hydroxyl-terminated α-Al2O3(0001) at a bridging OH coverage of 15.3 nm⁻², F atom (bonded to Zr) of intact adsorbed ZrF4, θ = 0.73 nm⁻²
functional: PBEsol ΔSCF on r2SCAN+rVV10 geometries
remark: not checked against measurements
F 1s binding energy minus that of F bonded to Zr in gaseous ZrF4: -4.72 eV